Computed values

When a neutral Ga-site vacancy in SnGa₂In₉ (space group Pmmm, #47) (24 atoms per supercell) is calculated with r2SCAN+SOC, the electronic density of states near the Fermi level (within about 0.4 eV) is 0.433 states/eV per atom.
We ran r²SCAN on Ga₂Pd₉Ta (space group I4/mmm, #139) and found that its electronic density of states near the Fermi level (within about 0.4 eV) is 0.426 states/eV per atom.
We ran SG4 on C at the Si position in B20 NiSi (space group P2₁3, #198) (site fraction 1/16) and found that its electronic density of states near the Fermi level (within about 0.4 eV) is 0.340 states/eV per atom.
We ran r²SCAN on a neutral C-site vacancy (site 4 of 5) in MoZr₂Hf₂C₅ (space group R3m, #160) (30 atoms per supercell) and found that its electronic density of states near the Fermi level (within about 0.4 eV) is 0.220 states/eV per atom.
When NbS (space group P-6m2, #187) is calculated with PBEsol, the electronic density of states near the Fermi level (within about 0.4 eV) is 0.582 states/eV per atom.
We ran MS0 on Pd substituting for Cu (13-fold site) in Ni2Cu7 (space group P-62m) (7.14% Pd) and found that its electronic density of states near the Fermi level (within about 0.4 eV) is 0.628 states/eV per atom.
We ran r²SCAN on Pd₃RuSc₄ (space group P4/mmm, #123) and found that its electronic density of states near the Fermi level (within about 0.4 eV) is 0.500 states/eV per atom.
We ran BEEF-vdW on CGe₃ (space group Pmmn, #59) and found that its electronic density of states near the Fermi level (within about 0.4 eV) is 0.076 states/eV per atom.
When Si substituting for Ga (4-fold site) in Ca2AgGa3Al4 (space group C222) (1 in 9) is calculated with HSE03, the electronic density of states near the Fermi level (within about 0.4 eV) is 0.229 states/eV per atom.
When neutral Ru on the Ta site in Ru₃Ta₂La (space group P4/mmm, #123) (24 atoms per supercell) is calculated with r2SCAN+SOC, the electronic density of states near the Fermi level (within about 0.4 eV) is 0.680 states/eV per atom.
We ran r2SCAN+SOC on a neutral Ir-site vacancy in IrBa₂O₆ (space group P6₃mc, #186) (54 atoms per supercell) and found that its electronic density of states near the Fermi level (within about 0.4 eV) is 0.481 states/eV per atom.
We ran LAK on D019 YAl3 (space group P63/mmc) and found that its electronic density of states near the Fermi level (within about 0.4 eV) is 0.300 states/eV per atom.
We ran EV93 on Sn substituting for Ru (site 4 of 4) in Ba2Ru7O18 (space group P-1) (1 in 7) (remark: doubtful) and found that its electronic density of states near the Fermi level (within about 0.4 eV) is 0.493 states/eV per atom, its spin polarization near the Fermi level is -2.59 %, its cell spin magnetic moment is 1.57 Bohr magnetons and its largest on-site spin moment is 1.350 Bohr magnetons.
When Co3Rh2NiAl6 (space group Immm) is calculated with LDA (VWN) (remark: doubtful: the average over energy may be far from the value at the Fermi level itself, and can even change the other way), the electronic density of states near the Fermi level (within about 0.4 eV) is 0.480 states/eV per atom.
We ran r2SCAN+SOC on Ta at the Mo position in MoP (space group P3m1, #156) (site fraction 1/18) and found that its electronic density of states near the Fermi level (within about 0.4 eV) is 0.404 states/eV per atom.
We ran HSE06 on Mn₆SiGeC₂ (space group I-42m, #121) (remark: doubtful) and found that its electronic density of states near the Fermi level (within about 0.4 eV) is 0.325 states/eV per atom, its spin polarization near the Fermi level is -41.82 %, its largest on-site spin moment is 3.805 Bohr magnetons and its ΔH_mix relative to Mn₃GeC (I4/mcm) and Mn₃SiC (I4/mcm) is -72.16 meV per atom.
We ran BLYP on Cu at the Ge position in Ga₂BaGe₂ (space group P-3m1, #164) (doped with 25% copper) and found that its electronic density of states near the Fermi level (within about 0.4 eV) is 0.451 states/eV per atom.
When Al₃AuPt₂Zr₃ (space group P31m, #157) is calculated with PBEsol, the electronic density of states near the Fermi level (within about 0.4 eV) is 0.530 states/eV per atom.
When a neutral Se vacancy (site 1 of 3) in PdNb2Se6 (space group C2/m) (45-atom cell) is calculated with rVV10, the electronic density of states near the Fermi level (within about 0.4 eV) is 0.315 states/eV per atom.
We ran PBEsol on a neutral As-site vacancy (site 2 of 2) in La₅As₄Sb (space group Immm, #71) (50 atoms per supercell) and found that its electronic density of states near the Fermi level (within about 0.4 eV) is 0.235 states/eV per atom.
When W at the Zr position (site 1 of 2) in Ti₂Zr₃N₅ (space group C2/m, #12) (site fraction 1/15) is calculated with PBEsol, the electronic density of states near the Fermi level (within about 0.4 eV) is 0.379 states/eV per atom.
We ran PBEsol on Al₅Cu₃Ir₂ (space group C2/m, #12) and found that its electronic density of states near the Fermi level (within about 0.4 eV) is 0.302 states/eV per atom.
When Ga substituting for Pt (next to 3 Pt and 3 Te) in mitrofanovite Pt3Te4 (space group R-3m) (1 in 12) is calculated with PBEsol, the electronic density of states near the Fermi level (within about 0.4 eV) is 0.371 states/eV per atom.
When Al₂Zn₂MgBa (space group P-3m1, #164) is calculated with r²SCAN, the electronic density of states near the Fermi level (within about 0.4 eV) is 0.435 states/eV per atom.
When neutral Al on the Ag site (site 1 of 3) in Al₆Ag₆La (space group C2/m, #12) (26 atoms per supercell) is calculated with PBEsol, the electronic density of states near the Fermi level (within about 0.4 eV) is 0.329 states/eV per atom.
When Sb at the Mo position in VMoSe₂Te₂ (space group P3m1, #156) (site fraction 1/4) is calculated with r²SCAN, the electronic density of states near the Fermi level (within about 0.4 eV) is 0.411 states/eV per atom, the spin polarization near the Fermi level is 21.27 %, the cell spin magnetic moment is 5.686 Bohr magnetons and the largest on-site spin moment is 1.274 Bohr magnetons.
When a neutral Rh-site vacancy in RhPdCaGe₂ (space group I-4m2, #119) (25 atoms per supercell) is calculated with HSE06, the electronic density of states near the Fermi level (within about 0.4 eV) is 0.371 states/eV per atom.
We ran LDA on ZrHfIBr₃Cl₂ (space group P1, #1) (remark: doubtful) and found that its electronic density of states near the Fermi level (within about 0.4 eV) is 0.527 states/eV per atom.
We ran r²SCAN on Al at the Pb position in CdPb₂S₂Se (space group I4/mmm, #139) (site fraction 1/10) and found that its electronic density of states near the Fermi level (within about 0.4 eV) is 0.178 states/eV per atom.
We ran LDA on Pt at the Pd position in Sn₂Cu₂Pd (space group P-6m2, #187) (site fraction 1/6) and found that its electronic density of states near the Fermi level (within about 0.4 eV) is 0.320 states/eV per atom.
When Sn₆Au₅PtSb₆ (space group P1, #1) (far configuration) is calculated with r2SCAN+rVV10 (remark: doubtful), the electronic density of states near the Fermi level (within about 0.4 eV) is 0.459 states/eV per atom.
When Sb at the Al position in AlMn (space group Pm-3m, #221) (site fraction 1/16) is calculated with r²SCAN, the electronic density of states near the Fermi level (within about 0.4 eV) is 0.536 states/eV per atom, the spin polarization near the Fermi level is -44.53 %, the cell spin magnetic moment is 52.15 Bohr magnetons and the largest on-site spin moment is 3.377 Bohr magnetons.